Computed values

Crystal; Symmetry; System; Functional; Remark; Energy of formation [eV per atom]; experimental value
YScInN₃; Imm2; -; WC; doubtful: it includes the strain energy of another functional's geometry; -1.47; -
Ta2Si; I4/mcm; -; revTPSS; doubtful: it includes the strain energy of another functional's geometry; -0.65; formation enthalpy -126.4 kJ/mol, or -0.4367 eV/atom (tetragonal)
Sr₂HfSnO₆; P4/mmm; initial space group P4mm; DFT (PBEsol); -; -2.90; -
SrCo9Sn2; P4/mbm; -; DFT (PBE); -; 0.05; -
Mn3Fe3O8; R-3m; -; DFT (PBEsol); "not the ground state; doubtful: it includes the strain energy of another functional's geometry"; -1.48; -
BaGaSnH; P3m1; -; MACE-MPA-0 (machine-learned potential); -; -0.54; -
YVO₃; P6₃/mmc; -; DFT (PBE); -; -2.85; -
TiBiMn₂O₆; R3; -; DFT (PBE); doubtful: it includes the strain energy of another functional's geometry; -1.87; -
Ba2MnSnO6; P-3m1; -; DFT (PBE); -; -2.14; -
Sr₂ZrRuO₆; I4/m; -; DFT (PBE); -; -2.57; -
AlNO₄; P3₁21; -; MACE-MPA-0+D3(BJ) (machine-learned potential); -; -1.16; -
BaCoPtAs₂; I4̄m2; -; DFT-LDA; "not the ground state; doubtful: it includes the strain energy of another functional's geometry"; -0.62; -